We ran DFT (PBEsol) on Cu-site Ni (NiCu) in Cu$_2$Se$_4$SiZn (#31) (site fraction 1/8) and found that its net spin moment of the cell is 0.977 μB and its largest spin moment on one atom is 0.592 μB.
We ran DFT (PBEsol) on Hg-site Ta (TaHg) in stannite Cu$_2$HgSiTe$_4$ (#121) (site fraction 1/5) (remark: doubtful: a missing or small moment may come from starting with too little spin, or none) and found that its net spin moment of the cell is 0.499 μB and its largest spin moment on one atom is 0.209 μB.
We ran DFT (PBEsol) on a neutral Ga vacancy (site 4 of 6) in Ga3NPAs (P3m1) (36-atom cell) (remark: doubtful) and found that its net spin moment of the cell is 0.998 μB.
We ran r2SCAN meta-GGA on Cl-site Se (SeCl) (3-fold site) in BeCl$_3$Cs (#12) (site fraction 1/18) and found that its net spin moment of the cell is 1.001 μB and its largest spin moment on one atom is 0.530 μB.
When I-site S (SI) in CsI$_3$Mg (#194) (site fraction 1/18) is calculated with r2SCAN meta-GGA, the net spin moment of the cell is 0.998 μB and the largest spin moment on one atom is 0.484 μB.
When Ni-site Al (AlNi) in rhombohedral LaNiO$_3$ (site fraction 1/8) is calculated with HSEsol, the net spin moment of the cell is 7 μB and the largest spin moment on one atom is 1.409 μB.
We ran r2SCAN meta-GGA on O-site Se (SeO) in Ca$_4$NiO$_6$ (#167) (site fraction 1/24) and found that its net spin moment of the cell is 2 μB.
We ran DFT (PBEsol) on Se-site Cl (ClSe) in AlNaSe$_2$ (#122) (site fraction 1/16) (remark: doubtful: the moment doesn't fit the electron count, so bands are partly filled on this k-mesh) and found that its net spin moment of the cell is 0.750 μB and its largest spin moment on one atom is 0.101 μB.
We ran DFT (PBEsol) on Ba-site Hf (HfBa) in tetragonal BaO$_2$ (#139) (site fraction 1/16) (remark: doubtful: the cells may differ in a second way, such as a distortion that only some of them made, so their differences needn't come from the stated change) and found that its net spin moment of the cell is 2 μB and its largest spin moment on one atom is 0.559 μB.
When O-site N (NO) (site 2 of 6) in NbO$_5$Ta (#5) (10% N doping) is calculated with r2SCAN meta-GGA, the net spin moment of the cell is 1 μB.
When In-site Mn (MnIn) (site 1 of 2) in ε-InSe (site fraction 1/16) is calculated with DFT-LDA, the net spin moment of the cell is 4 μB and the largest spin moment on one atom is 4.366 μB.
We ran r2SCAN+D4 on the neutral Ga vacancy (VGa) (site 2 of 5) in AlGa$_5$P$_5$Sb (#25) (24-atom supercell) (remark: doubtful: the moment doesn't fit the electron count, so bands are partly filled on this k-mesh) and found that its net spin moment of the cell is 1.466 μB and its largest spin moment on one atom is 0.221 μB.
When Si-site Cr (CrSi) in Lu$_2$O$_7$Si$_2$ (#12) (site fraction 1/6) is calculated with DFT (PBEsol), the net spin moment of the cell is 2 μB.
We ran r2SCAN+rVV10 on Rb-site Sr (SrRb) in Ag$_2$HfRb$_2$S$_4$ (#21) (site fraction 1/8) (remark: doubtful) and found that its net spin moment of the cell is 0.247 μB and its largest spin moment on one atom is 0.026 μB.
We ran SCAN+rVV10 on Ga-site Hg (HgGa) (site 2 of 3) in Ga$_5$In$_2$Sb$_7$ (#119) (site fraction 1/10) (remark: doubtful) and found that its net spin moment of the cell is 0.346 μB and its largest spin moment on one atom is 0.031 μB.
When the neutral N vacancy (VN) (site 1 of 2) in C$_4$CsKN$_4$Ni (#15) (44-atom supercell) is calculated with PBEsol+U, the net spin moment of the cell is 0.999 μB and the largest spin moment on one atom is 0.301 μB.